First-principles data

Crystal, Symmetry, Case, Functional, Remark, Result
BiCs2O10SbSr4, C2/m, -, DFT (PBEsol), doubtful, hole mass (harmonic mean over directions) 2.376 m_e
Cu2Ti (100) surface, Cmcm, 15.7 Å film, WC, doubtful: it includes the strain energy of another functional's geometry, surface energy 2.6 J/m2
Mo3Ta5, C2/m, "Zr at the Ta position (site 3 of 3), 1 in 15", r2SCAN meta-GGA, -, lattice constant a 10.32 Å; lattice constant b 3.228 Å; lattice constant c 9.296 Å; mean distance from the doped site to its 14 nearest neighbours 3.027 Å; change in volume per atom 0.898 %
AlCOY (11-20) surface, R-3m, 3.4 Å film, N12, -, electron affinity 1.9 eV
Au2RhY, I-4m2, -, r2SCAN+D3(BJ), -, density of states within about 0.4 eV of the Fermi level 0.393 states/eV per atom
Hg4Se2Te3Zn, R3m, -, HSE06 hybrid DFT, -, theoretical band gap 0.0 eV
In2O5Sr2 (100) surface, C2/m, 4.8 Å film, mBEEF, -, ionization potential 4.2 eV
cubic Nb3Sn, -, "Ni at the Sn position, 1 in 8", HSE06 hybrid DFT, -, substitution energy 1.8 eV
Ba2Si3, Cmcm, -, DFT-LDA, doubtful: it includes the strain energy of another functional's geometry, formation energy -0.5 eV/atom
K2TlCl3, Immm, -, DFT (PBEsol), -, shear modulus (Hill average) 9.17 GPa; Young's modulus (Hill average) 23.87 GPa; Poisson's ratio (Hill average) 0.301; longitudinal speed of sound in a polycrystal 3.040 km/s; transverse speed of sound in a polycrystal 1.622 km/s; elastic Debye temperature 172.0 K
GaMg6Zn, Amm2, "neutral Zn vacancy, 32-atom cell", DFT-LDA, -, density of states within about 0.4 eV of the Fermi level 0.355 states/eV per atom
Mo2NiRu (100) surface, I4/mmm, 5.7 Å film, DFT (PBEsol), -, work function 4.5 eV
CoCu2Pt3 (110) surface, Pmm2, 8.7 Å film, r2SCAN meta-GGA, -, density of states within about 0.2 eV of the Fermi level 0.691 states/eV per atom; spin polarisation near the Fermi level -34.32 %; largest spin moment on one atom 2.265 μB
Ag2Al9Ti, P4/mmm, "Ga at the Al position (site 4 of 4), 5.56% Ga", DFT-LDA, -, density of states within about 0.4 eV of the Fermi level 0.399 states/eV per atom
Ag2AuBa4, C2/m, -, r2SCAN-L, -, density of states within about 0.2 eV of the Fermi level 0.749 states/eV per atom
NbNi8 (100) surface, I4/mmm, 7.5 Å film, PBEsol+DMFT, -, theoretical band gap 0.0 eV
BaO2Rb2, C2/m, "Cl at the O position, 1 in 14", DFT (PBEsol), -, lattice constant a 6.922 Å; lattice constant b 3.996 Å; lattice constant c 11.66 Å; mean distance from the doped site to its 6 nearest neighbours 3.184 Å; change in volume per atom 14.50 %
Ge4Mo3Si4Ta, Pm, -, r2SCAN meta-GGA, -, lattice constant a 6.249 Å; lattice constant b 3.389 Å; lattice constant c 8.588 Å
Cu2HgIn2S5, Cm, "(010) surface, 3.9 Å film", r2SCAN+rVV10, -, theoretical smallest direct gap 1.037 eV
VOF2, Imm2, -, r2SCAN+D3(BJ), -, volume 12 Å³/atom
AlAs3Ga2 (100) surface, C2, 18.0 Å film, HSE06 hybrid DFT, -, ionization potential 5.5 eV
BGa3N3P (11-20) surface, P3m1, 6.4 Å film, HSE06 hybrid DFT, -, electron affinity 3.5 eV
CdHgS4Zn2, P-42m, -, HSE06 hybrid DFT, -, theoretical widest gap near the Fermi level 2.010 eV; theoretical gap between filled and empty levels 2.010 eV
Al4CuInO8, F-43m, "neutral Al on the In site, 56-atom cell", HSE06 hybrid DFT, doubtful, theoretical widest gap near the Fermi level 1.595 eV
Cd2EuSb2 (10-11) surface, P-3m1, 10.7 Å film, DFT-LDA, -, density of states within about 0.2 eV of the Fermi level 0.385 states/eV per atom; spin polarisation near the Fermi level 91.96 %; largest spin moment on one atom 6.790 μB
MgZn7O8, C2, "neutral Zn vacancy (site 3 of 4), 32-atom cell", HSE06 hybrid DFT, -, theoretical widest gap near the Fermi level 1.892 eV; theoretical gap between filled and empty levels 0.251 eV; net spin moment of the cell 2 μB; largest spin moment on one atom 0.591 μB
Al8Si, I4/mmm, -, r2SCAN+rVV10, -, volume 16 Å³/atom
ScCu5, F-43m, "Ta substituting for Sc, 1 in 4", HSE06 hybrid DFT, -, substitution energy 1.9 eV
Ca2Cl2S, R-3m, "2D sheet, 1 layer", PBEsol+D3(BJ), -, electron affinity 3.4 eV
Ba2Ge4Rh5, Fmmm, "neutral Rh vacancy (site 1 of 3), 33-atom cell", DFT (PBEsol), -, density of states within about 0.4 eV of the Fermi level 0.419 states/eV per atom
ordered Mg0.5Zn0.5S (110) surface, I-42d, 5.9 Å film, BLYP, -, ionization potential 5.7 eV
AlGa6N2P5, Cm, "Mg at the Ga position (site 3 of 6), 1 in 12", r2SCAN meta-GGA, -, lattice constant a 12.12 Å; lattice constant b 3.636 Å; lattice constant c 11.17 Å; mean distance from the doped site to its 4 nearest neighbours 2.442 Å; change in volume per atom 0.997 %